Relaxed structures from a DFT study of P substituting for Si at the coincidence interface of C54 TiSi2(001) with N-terminated TiN(111)

They can include metastable forms and reference structures, such as a clean host or a free molecule. Learned potentials proposed many of the starting structures, and made any amorphous part.

A periodic cell (N76PSi79Ti97), relaxed in r2SCAN with the first 59 atoms held:
253
Lattice="11.873 4.1324 0 2.3153 12.3972 0 0.3063 0.0938 21.0042" pbc="T T T"
Ti 1.578 0.713 17.341
Ti 7.681 5.336 17.333
Ti 9.275 7.725 17.336
Ti 6.421 7.929 17.324
Ti 3.5 8.15 17.324
Ti 5.175 10.5 17.3
Ti 6.746 12.921 17.267
Ti 6.043 2.951 17.36
Ti 3.167 3.127 17.389
Ti 10.599 5.1 17.385
Ti 4.798 5.538 17.368
Ti 1.856 5.755 17.435
Ti 12.162 7.48 17.368
Ti 10.864 10.109 17.398
Ti 7.993 10.312 17.367
Ti 2.295 10.737 17.427
Ti 12.488 12.507 17.434
Ti 9.603 12.75 17.401
Ti 11.27 15.127 17.386
N 4.554 2.164 18.408
N 10.671 6.753 18.432
N 7.794 7.007 18.414
N 2.052 7.411 18.446
N 1.678 2.338 18.463
N 6.182 4.607 18.523
N 6.521 9.55 18.486
N 5.36 12.186 18.52
N 9.073 4.479 18.644
N 9.327 9.389 18.632
N 3.772 9.729 18.599
N 10.901 11.841 18.568
N 8.017 12.063 18.587
N 9.78 14.42 18.577
N 14.333 16.489 18.624
N 12.162 9.112 18.674
N 12.675 14.261 18.685
N 3.288 4.793 19.037
N 4.884 7.175 19.005
Ti 4.228 11.303 19.947
Si 6.691 12.444 19.869
Si 4.202 8.616 19.964
Ti 9.151 11.1 19.983
Si 9.044 5.598 20.117
Ti 6.818 7.095 20.14
Ti 11.35 15.359 20.13
Si 1.913 1.937 20.195
Ti 4.386 2.995 20.168
Si 6.701 4.378 20.225
Si 4.327 5.831 20.167
Ti 11.506 7.205 20.189
Si 9.211 8.439 20.199
Si 6.61 9.917 20.213
Si 9.079 14.273 20.209
Si 11.72 4.642 20.271
Ti 1.909 7.104 20.342
Si 11.635 9.757 20.302
Si 11.436 12.152 20.262
Si 13.279 13.705 20.264
Si 2.072 4.324 20.4
Ti 2.792 9.045 1.205
Si 7.558 11.794 1.223
Ti 5.236 13.217 1.179
Ti 9.977 4.921 1.293
Ti 5.23 4.973 1.292
Si 5.194 7.69 1.305
Ti 7.585 9.044 1.254
Si 5.209 10.546 1.271
Si 2.754 11.748 1.275
Ti 9.935 13.174 1.272
Si 0.548 2.244 1.402
Si 5.273 2.197 1.377
Si 7.554 3.518 1.373
Si 2.896 3.564 1.371
Si 2.929 6.327 1.357
Si 7.685 6.335 1.364
Si 9.938 7.633 1.388
Ti 12.401 9.079 1.447
Si 9.984 10.412 1.357
Si 12.348 14.641 1.36
Si 12.278 11.765 1.517
Ti 0.513 0.778 3.438
Si 2.901 2.17 3.405
Si 5.238 3.518 3.432
Ti 2.863 4.934 3.447
Ti 5.229 9.087 3.397
Si 2.902 10.446 3.434
Si 7.631 10.458 3.38
Si 5.185 11.815 3.382
Si 9.93 3.541 3.511
Ti 7.615 4.925 3.516
Si 10.027 6.325 3.492
Si 5.27 6.358 3.475
Si 7.617 7.644 3.451
Si 12.321 7.648 3.5
Si 2.825 7.665 3.468
Ti 10.019 9.033 3.512
Si 9.973 11.772 3.488
Ti 7.576 13.172 3.469
Si 9.995 14.581 3.495
Si 12.409 10.481 3.575
Ti 12.367 13.212 3.558
Ti 1.674 2.832 5.546
Si 4.094 4.175 5.505
Si 6.408 8.323 5.491
Si 8.783 9.813 5.499
Ti 6.439 11.109 5.544
Si 4.063 12.484 5.494
Si 4.008 1.594 5.56
Si 11.136 5.437 5.558
Si 6.314 5.529 5.638
Si 1.686 5.559 5.586
Si 4.006 9.714 5.57
Si 8.821 12.53 5.607
Ti 13.532 15.203 5.637
Ti 6.402 2.848 5.687
Si 8.83 4.242 5.664
Ti 4.037 6.941 5.725
Ti 8.818 6.973 5.678
Si 1.836 8.444 5.699
Si 11.287 8.42 5.686
Si 11.108 13.845 5.698
Ti 11.169 11.06 5.758
Si 8.038 8.747 7.444
Si 5.59 9.437 7.5
Si 2.611 1.411 7.591
Si 3.259 5.039 7.566
Si 10.956 6.754 7.558
Ti 6.35 6.995 7.718
Ti 8.844 11.066 7.718
Ti 3.988 11.306 7.673
Si 13.026 11.316 7.684
Si 4.712 2.917 7.79
Si 11.216 4.137 7.752
Si 11.007 12.559 7.838
Si 8.831 13.748 7.822
Ti 11.125 15.254 7.845
Si 1.418 3.569 7.901
Si 6.624 4.409 7.887
Si 8.708 5.569 7.898
Si 13.513 14.004 7.947
Si 11.221 9.584 7.997
Si 6.421 11.775 8.01
P 3.861 7.137 8.319
Si 9.423 9.23 9.511
Si 3.671 9.585 9.467
Si 8.115 7.155 9.554
Ti 1.873 5.82 9.812
Si 5.689 8.291 9.836
Ti 3.159 3.13 9.914
Ti 4.93 5.555 9.928
Si 7.475 10.832 9.893
Ti 6.088 2.934 10.018
Ti 10.464 5.114 9.958
Ti 12.061 7.598 10.014
Si 3.855 12.185 9.982
Ti 12.492 12.606 9.991
Ti 9.648 12.672 10.011
Si 11.309 15.162 10.285
N 6.587 9.572 10.846
N 3.317 4.866 10.996
N 4.551 2.234 11.096
N 1.654 2.487 11.102
N 11.996 4.196 11.055
N 6.201 4.595 11.148
N 10.676 6.738 11.146
N 5.013 7.236 11.138
N 1.97 7.444 11.083
N 12.307 9.181 11.142
N 8.105 11.928 11.13
N 9.104 4.301 11.217
N 9.429 9.394 11.249
N 3.591 9.815 11.229
N 11.017 11.829 11.156
N 5.127 12.218 11.191
N 12.542 14.221 11.211
N 9.823 14.406 11.165
N 7.843 6.983 11.255
Ti 3.059 1.513 12.272
Ti 3.355 6.523 12.254
Ti 2.118 9.069 12.329
Ti 12.338 10.822 12.316
Ti 6.562 11.323 12.346
Ti 8.184 13.67 12.32
Ti 7.517 3.696 12.41
Ti 4.646 3.925 12.385
Ti 1.86 4.143 12.355
Ti 12.128 5.854 12.363
Ti 9.24 6.035 12.351
Ti 6.33 6.227 12.36
Ti 10.819 8.423 12.351
Ti 7.926 8.659 12.371
Ti 4.991 8.881 12.412
Ti 9.559 11.049 12.387
Ti 3.709 11.468 12.448
Ti 11.087 13.441 12.498
Ti 12.823 15.809 12.463
N 1.567 0.771 13.634
N 6.041 2.94 13.614
N 3.166 3.16 13.617
N 10.595 5.109 13.625
N 7.698 5.322 13.639
N 4.78 5.561 13.603
N 1.909 5.786 13.61
N 12.196 7.521 13.614
N 9.297 7.713 13.615
N 6.409 7.929 13.595
N 3.507 8.14 13.597
N 10.899 10.104 13.648
N 8.001 10.326 13.586
N 5.133 10.534 13.611
N 12.501 12.489 13.644
N 9.598 12.723 13.641
N 6.725 12.95 13.591
N 2.253 10.72 13.67
N 11.267 15.119 13.676
Ti 4.549 2.233 14.835
Ti 7.766 6.984 14.846
Ti 4.913 7.192 14.834
Ti 8.14 11.97 14.832
Ti 5.239 12.194 14.827
Ti 1.675 2.446 14.873
Ti 11.925 4.16 14.918
Ti 9.075 4.378 14.883
Ti 6.171 4.596 14.918
Ti 3.299 4.834 14.884
Ti 10.672 6.768 14.877
Ti 2.026 7.407 14.908
Ti 12.285 9.173 14.882
Ti 9.396 9.394 14.864
Ti 6.51 9.591 14.858
Ti 3.632 9.822 14.866
Ti 11.014 11.777 14.942
Ti 12.652 14.162 14.917
Ti 9.759 14.392 14.887
N 3.057 1.491 16.077
N 7.57 3.652 16.123
N 4.66 3.883 16.123
N 1.798 4.104 16.134
N 12.069 5.824 16.114
N 9.184 6.048 16.119
N 6.268 6.254 16.113
N 3.4 6.471 16.144
N 10.787 8.46 16.113
N 7.891 8.654 16.082
N 5.02 8.844 16.075
N 9.496 11.06 16.148
N 6.64 11.255 16.052
N 3.768 11.462 16.127
N 8.252 13.674 16.081
N 2.134 9.076 16.153
N 12.396 10.832 16.166
N 11.126 13.453 16.158
N 12.771 15.822 16.159

A periodic cell (N76PSi79Ti97), relaxed in r2SCAN with the first 59 atoms held:
253
Lattice="11.873 4.1324 0 2.3153 12.3972 0 0.3063 0.0938 21.0042" pbc="T T T"
Ti 1.578 0.713 17.341
Ti 7.681 5.336 17.333
Ti 9.275 7.725 17.336
Ti 6.421 7.929 17.324
Ti 3.5 8.15 17.324
Ti 5.175 10.5 17.3
Ti 6.746 12.921 17.267
Ti 6.043 2.951 17.36
Ti 3.167 3.127 17.389
Ti 10.599 5.1 17.385
Ti 4.798 5.538 17.368
Ti 1.856 5.755 17.435
Ti 12.162 7.48 17.368
Ti 10.864 10.109 17.398
Ti 7.993 10.312 17.367
Ti 2.295 10.737 17.427
Ti 12.488 12.507 17.434
Ti 9.603 12.75 17.401
Ti 11.27 15.127 17.386
N 4.554 2.164 18.408
N 10.671 6.753 18.432
N 7.794 7.007 18.414
N 2.052 7.411 18.446
N 1.678 2.338 18.463
N 6.182 4.607 18.523
N 6.521 9.55 18.486
N 5.36 12.186 18.52
N 9.073 4.479 18.644
N 9.327 9.389 18.632
N 3.772 9.729 18.599
N 10.901 11.841 18.568
N 8.017 12.063 18.587
N 9.78 14.42 18.577
N 14.333 16.489 18.624
N 12.162 9.112 18.674
N 12.675 14.261 18.685
N 3.288 4.793 19.037
N 4.884 7.175 19.005
Ti 4.228 11.303 19.947
Si 6.691 12.444 19.869
Si 4.202 8.616 19.964
Ti 9.151 11.1 19.983
Si 9.044 5.598 20.117
Ti 6.818 7.095 20.14
Ti 11.35 15.359 20.13
Si 1.913 1.937 20.195
Ti 4.386 2.995 20.168
Si 6.701 4.378 20.225
Si 4.327 5.831 20.167
Ti 11.506 7.205 20.189
Si 9.211 8.439 20.199
Si 6.61 9.917 20.213
Si 9.079 14.273 20.209
Si 11.72 4.642 20.271
Ti 1.909 7.104 20.342
Si 11.635 9.757 20.302
Si 11.436 12.152 20.262
Si 13.279 13.705 20.264
Si 2.072 4.324 20.4
Ti 2.79 9.05 1.202
Ti 7.585 9.052 1.248
Si 7.556 11.811 1.217
Ti 5.24 13.242 1.175
Ti 9.975 4.934 1.285
Ti 5.226 4.977 1.306
Si 5.19 7.702 1.298
Si 9.974 10.423 1.343
Si 5.207 10.564 1.268
Si 2.755 11.766 1.274
Ti 9.938 13.19 1.276
Si 12.344 14.664 1.336
Si 5.275 2.24 1.403
Si 0.556 2.255 1.415
Si 7.548 3.535 1.372
Si 2.883 3.577 1.405
Si 2.924 6.311 1.365
Si 7.68 6.345 1.368
Si 9.939 7.637 1.385
Ti 12.392 9.075 1.462
Si 12.279 11.749 1.506
Si 2.809 7.683 3.447
Ti 5.227 9.104 3.396
Si 2.888 10.468 3.414
Si 7.644 10.479 3.352
Si 5.155 11.852 3.363
Ti 0.503 0.79 3.451
Si 2.909 2.19 3.454
Si 5.179 3.543 3.515
Si 9.92 3.545 3.482
Ti 7.601 4.937 3.514
Ti 2.852 4.953 3.528
Si 10.021 6.329 3.481
Si 5.254 6.383 3.463
Si 7.596 7.663 3.458
Ti 10.001 9.052 3.491
Si 9.967 11.78 3.486
Ti 7.563 13.193 3.466
Ti 12.316 13.239 3.491
Si 9.959 14.613 3.504
Si 12.312 7.655 3.55
Si 12.402 10.489 3.58
Si 6.455 8.415 5.527
Si 1.822 8.59 5.526
Si 4.028 9.785 5.54
Si 8.77 9.796 5.53
Ti 6.431 11.185 5.464
Si 4.084 12.531 5.54
Si 3.958 1.46 5.626
Ti 1.642 2.825 5.643
Si 8.861 4.254 5.631
Si 11.132 5.468 5.563
Si 6.31 5.609 5.584
Si 8.823 12.545 5.596
Ti 13.527 15.266 5.615
Si 4.042 4.288 5.688
Si 1.575 5.473 5.657
Ti 8.815 6.979 5.668
Ti 4.026 7.059 5.671
Si 11.202 8.482 5.66
Ti 11.188 11.095 5.744
Si 11.115 13.871 5.667
Ti 6.391 2.905 5.751
Si 11.084 6.857 7.505
Si 1.677 7.247 7.465
Si 6.321 9.815 7.537
Si 8.387 8.549 7.594
Si 11.26 4.17 7.741
Ti 6.362 6.994 7.714
Ti 8.751 11.058 7.718
Ti 4.031 11.216 7.667
Si 4.609 2.929 7.757
Si 8.736 5.534 7.832
Si 3.68 5.77 7.81
Si 6.437 12.223 7.829
Si 11.049 12.595 7.789
Si 8.794 13.721 7.824
Ti 11.082 15.28 7.827
Si 2.326 1.522 7.906
Si 1.713 4 7.881
P 6.636 4.408 7.934
Si 4.309 8.571 7.874
Si 13.432 14.033 7.877
Si 11.442 10.2 8.308
Si 9.616 9.265 9.508
Si 8.126 7.036 9.554
Si 3.253 9.761 9.568
Ti 1.873 5.798 9.829
Si 5.777 8.187 9.849
Si 7.427 10.844 9.833
Ti 10.474 5.118 9.948
Si 3.897 12.301 9.932
Ti 12.563 12.542 9.904
Ti 6.11 2.923 9.991
Ti 3.18 3.084 9.953
Ti 4.973 5.542 9.986
Ti 12.099 7.589 9.961
Ti 9.678 12.638 9.998
Si 11.334 15.136 10.278
N 6.548 9.551 10.769
N 12.019 4.204 11.021
N 3.341 4.842 11.016
N 4.581 2.219 11.101
N 1.666 2.485 11.131
N 10.698 6.74 11.122
N 5 7.235 11.12
N 2.001 7.42 11.096
N 12.325 9.15 11.142
N 8.099 11.91 11.099
N 9.835 14.39 11.148
N 9.119 4.285 11.201
N 6.224 4.575 11.162
N 7.848 6.979 11.246
N 9.405 9.377 11.229
N 11.024 11.82 11.179
N 5.14 12.212 11.174
N 12.545 14.194 11.205
N 3.602 9.794 11.265
Ti 3.074 1.506 12.291
Ti 9.256 6.028 12.344
Ti 3.361 6.511 12.264
Ti 10.826 8.409 12.335
Ti 2.096 9.042 12.347
Ti 12.338 10.81 12.307
Ti 6.564 11.32 12.33
Ti 8.198 13.653 12.317
Ti 7.532 3.681 12.406
Ti 4.669 3.914 12.392
Ti 1.874 4.141 12.358
Ti 12.137 5.859 12.35
Ti 6.341 6.217 12.39
Ti 7.928 8.649 12.363
Ti 4.982 8.865 12.396
Ti 9.543 11.031 12.376
Ti 3.717 11.473 12.427
Ti 11.093 13.422 12.48
Ti 12.832 15.805 12.457
N 1.57 0.765 13.63
N 6.054 2.926 13.613
N 3.176 3.153 13.622
N 10.602 5.103 13.617
N 7.71 5.312 13.635
N 4.785 5.554 13.61
N 1.911 5.78 13.616
N 12.199 7.517 13.611
N 9.3 7.709 13.605
N 6.408 7.926 13.593
N 3.511 8.134 13.601
N 10.9 10.094 13.638
N 8.001 10.318 13.576
N 5.133 10.53 13.6
N 12.501 12.479 13.645
N 9.605 12.71 13.636
N 6.734 12.937 13.59
N 2.259 10.716 13.662
N 11.276 15.11 13.671
Ti 4.557 2.222 14.838
Ti 7.77 6.979 14.843
Ti 4.917 7.189 14.839
Ti 6.516 9.587 14.848
Ti 8.141 11.962 14.829
Ti 5.24 12.191 14.828
Ti 1.674 2.438 14.875
Ti 11.927 4.155 14.915
Ti 9.077 4.374 14.882
Ti 6.176 4.588 14.915
Ti 3.306 4.826 14.892
Ti 10.67 6.758 14.871
Ti 2.03 7.401 14.912
Ti 12.286 9.164 14.883
Ti 9.398 9.389 14.859
Ti 3.634 9.823 14.863
Ti 11.017 11.771 14.934
Ti 12.654 14.159 14.915
Ti 9.764 14.386 14.887
N 6.64 11.25 16.049
N 3.059 1.489 16.076
N 7.573 3.648 16.124
N 4.665 3.877 16.125
N 1.798 4.101 16.134
N 12.068 5.822 16.114
N 9.185 6.046 16.119
N 6.272 6.25 16.113
N 3.402 6.468 16.146
N 10.786 8.455 16.109
N 7.89 8.652 16.079
N 5.021 8.844 16.073
N 9.498 11.056 16.145
N 3.769 11.461 16.125
N 8.256 13.669 16.079
N 2.135 9.074 16.152
N 12.396 10.827 16.166
N 11.129 13.449 16.157
N 12.771 15.82 16.156

A periodic cell (N76PSi79Ti97), relaxed in r2SCAN with the first 59 atoms held:
253
Lattice="11.873 4.1324 0 2.3153 12.3972 0 0.3063 0.0938 21.0042" pbc="T T T"
Ti 1.578 0.713 17.341
Ti 7.681 5.336 17.333
Ti 9.275 7.725 17.336
Ti 6.421 7.929 17.324
Ti 3.5 8.15 17.324
Ti 5.175 10.5 17.3
Ti 6.746 12.921 17.267
Ti 6.043 2.951 17.36
Ti 3.167 3.127 17.389
Ti 10.599 5.1 17.385
Ti 4.798 5.538 17.368
Ti 1.856 5.755 17.435
Ti 12.162 7.48 17.368
Ti 10.864 10.109 17.398
Ti 7.993 10.312 17.367
Ti 2.295 10.737 17.427
Ti 12.488 12.507 17.434
Ti 9.603 12.75 17.401
Ti 11.27 15.127 17.386
N 4.554 2.164 18.408
N 10.671 6.753 18.432
N 7.794 7.007 18.414
N 2.052 7.411 18.446
N 1.678 2.338 18.463
N 6.182 4.607 18.523
N 6.521 9.55 18.486
N 5.36 12.186 18.52
N 9.073 4.479 18.644
N 9.327 9.389 18.632
N 3.772 9.729 18.599
N 10.901 11.841 18.568
N 8.017 12.063 18.587
N 9.78 14.42 18.577
N 14.333 16.489 18.624
N 12.162 9.112 18.674
N 12.675 14.261 18.685
N 3.288 4.793 19.037
N 4.884 7.175 19.005
Ti 4.228 11.303 19.947
Si 6.691 12.444 19.869
Si 4.202 8.616 19.964
Ti 9.151 11.1 19.983
Si 9.044 5.598 20.117
Ti 6.818 7.095 20.14
Ti 11.35 15.359 20.13
Si 1.913 1.937 20.195
Ti 4.386 2.995 20.168
Si 6.701 4.378 20.225
Si 4.327 5.831 20.167
Ti 11.506 7.205 20.189
Si 9.211 8.439 20.199
Si 6.61 9.917 20.213
Si 9.079 14.273 20.209
Si 11.72 4.642 20.271
Ti 1.909 7.104 20.342
Si 11.635 9.757 20.302
Si 11.436 12.152 20.262
Si 13.279 13.705 20.264
Si 2.072 4.324 20.4
Ti 2.784 9.037 1.204
Ti 7.58 9.036 1.25
Si 7.549 11.793 1.213
Ti 5.231 13.223 1.169
Ti 9.972 4.919 1.289
Ti 5.221 4.963 1.301
Si 5.184 7.682 1.304
Si 9.973 10.409 1.35
Si 5.199 10.544 1.269
Si 2.747 11.749 1.275
Ti 9.927 13.172 1.271
Si 0.547 2.238 1.412
Si 5.266 2.218 1.391
Si 7.545 3.519 1.372
Si 2.879 3.561 1.4
Si 2.919 6.304 1.369
Si 7.68 6.332 1.367
Si 9.936 7.629 1.388
Si 12.336 14.642 1.353
Ti 12.389 9.067 1.464
Si 12.272 11.744 1.518
Si 2.899 2.164 3.444
Ti 5.214 9.082 3.398
Si 2.882 10.445 3.424
Si 7.632 10.463 3.353
Si 5.142 11.83 3.363
Ti 0.495 0.769 3.451
Si 5.175 3.525 3.495
Si 9.91 3.535 3.495
Ti 2.846 4.936 3.515
Ti 7.592 4.922 3.517
Si 10.02 6.317 3.482
Si 5.267 6.35 3.465
Si 7.592 7.646 3.459
Si 12.329 7.629 3.534
Si 2.803 7.669 3.458
Ti 10.003 9.033 3.508
Si 9.955 11.767 3.484
Ti 7.557 13.173 3.452
Ti 12.329 13.212 3.532
Si 9.957 14.582 3.498
Si 12.393 10.469 3.595
Si 6.436 8.383 5.525
Si 8.734 9.778 5.519
Ti 6.415 11.171 5.467
Si 4.071 12.52 5.548
Si 3.953 1.444 5.604
Ti 1.64 2.82 5.649
Si 4.05 4.192 5.619
Si 8.803 4.224 5.649
Si 11.107 5.423 5.555
Si 6.3 5.548 5.642
Si 1.818 8.479 5.633
Si 4.003 9.73 5.551
Si 8.801 12.529 5.594
Ti 13.505 15.209 5.614
Ti 6.366 2.847 5.702
Si 1.613 5.498 5.663
Ti 4.052 7.006 5.66
Ti 8.818 6.956 5.664
Si 11.233 8.422 5.657
Si 11.083 13.838 5.683
Ti 11.139 11.053 5.751
Si 11.023 6.799 7.506
Si 6.349 9.811 7.532
Si 8.4 8.527 7.582
Si 13.084 11.315 7.622
Si 11.243 4.137 7.727
Ti 6.369 7.024 7.718
Ti 8.754 11.046 7.712
Ti 4.022 11.194 7.655
Si 4.583 2.906 7.774
Si 2.109 4.015 7.827
Si 6.42 12.23 7.832
Si 10.988 12.531 7.821
Si 8.796 13.767 7.823
Ti 11.101 15.237 7.83
Si 2.231 1.455 7.947
Si 6.591 4.401 7.889
Si 8.716 5.518 7.861
Si 4.34 8.618 7.902
Si 13.438 14.004 7.892
P 3.729 6.299 7.96
Si 11.332 9.589 8.027
Si 9.537 9.327 9.515
Si 8.124 7.056 9.552
Si 3.277 9.787 9.584
Ti 1.907 5.805 9.81
Si 7.391 10.876 9.826
Ti 10.486 5.136 9.934
Ti 12.128 7.603 9.903
Si 5.776 8.211 9.87
Si 3.905 12.315 9.927
Ti 6.088 2.926 10.007
Ti 3.176 3.057 9.975
Ti 4.953 5.531 9.955
Ti 12.53 12.61 9.959
Ti 9.655 12.661 10
Si 11.317 15.164 10.274
N 6.548 9.572 10.788
N 12.024 4.216 11.011
N 3.337 4.849 10.999
N 4.579 2.218 11.125
N 1.669 2.489 11.136
N 10.717 6.765 11.098
N 5 7.236 11.115
N 1.991 7.44 11.082
N 12.326 9.166 11.114
N 11.023 11.825 11.15
N 8.091 11.919 11.101
N 9.119 4.305 11.197
N 6.217 4.586 11.161
N 7.848 6.991 11.245
N 9.42 9.383 11.234
N 5.144 12.217 11.174
N 12.547 14.222 11.209
N 9.832 14.403 11.154
N 3.6 9.802 11.279
Ti 3.072 1.509 12.307
Ti 12.137 5.868 12.342
Ti 9.261 6.043 12.333
Ti 3.357 6.519 12.26
Ti 10.841 8.416 12.313
Ti 12.34 10.816 12.292
Ti 6.564 11.324 12.334
Ti 8.201 13.66 12.325
Ti 7.532 3.694 12.404
Ti 4.662 3.921 12.396
Ti 1.871 4.146 12.351
Ti 6.339 6.224 12.376
Ti 7.932 8.66 12.367
Ti 4.985 8.877 12.408
Ti 2.101 9.051 12.362
Ti 9.55 11.047 12.375
Ti 3.716 11.484 12.426
Ti 11.092 13.432 12.482
Ti 12.83 15.814 12.453
N 1.568 0.772 13.632
N 6.054 2.936 13.614
N 3.173 3.161 13.625
N 10.602 5.112 13.612
N 7.712 5.322 13.629
N 4.785 5.561 13.607
N 1.91 5.786 13.61
N 12.2 7.523 13.605
N 9.305 7.718 13.599
N 6.411 7.93 13.59
N 3.511 8.138 13.604
N 10.903 10.1 13.631
N 8.004 10.325 13.578
N 5.133 10.536 13.604
N 12.5 12.483 13.643
N 9.606 12.717 13.639
N 6.735 12.943 13.596
N 2.259 10.726 13.665
N 11.276 15.118 13.67
Ti 4.557 2.23 14.843
Ti 7.771 6.985 14.84
Ti 4.917 7.193 14.836
Ti 8.142 11.965 14.828
Ti 5.24 12.192 14.83
Ti 1.675 2.444 14.873
Ti 11.927 4.162 14.915
Ti 9.078 4.383 14.879
Ti 6.177 4.595 14.914
Ti 3.305 4.832 14.889
Ti 10.672 6.768 14.867
Ti 2.029 7.405 14.911
Ti 12.286 9.17 14.876
Ti 9.401 9.392 14.856
Ti 6.517 9.588 14.851
Ti 3.634 9.826 14.864
Ti 11.018 11.776 14.933
Ti 12.653 14.164 14.915
Ti 9.767 14.389 14.885
N 6.641 11.253 16.05
N 3.059 1.491 16.077
N 7.573 3.651 16.121
N 4.665 3.882 16.124
N 1.798 4.104 16.133
N 12.068 5.825 16.113
N 9.186 6.049 16.117
N 6.272 6.254 16.112
N 3.402 6.47 16.145
N 10.788 8.459 16.108
N 7.892 8.654 16.079
N 5.022 8.846 16.073
N 9.499 11.058 16.144
N 3.768 11.463 16.126
N 8.257 13.672 16.08
N 2.135 9.076 16.152
N 12.396 10.829 16.165
N 11.129 13.451 16.157
N 12.771 15.823 16.155
